DFT results

r2SCAN meta-GGA gives RbK3Li12Si4O16 (I4/m) a magnetic moment of 0.00 μB per atom.
r2SCAN+rVV10 gives InSn6Se8 (R-3) a magnetic moment of 0.00 μB per atom.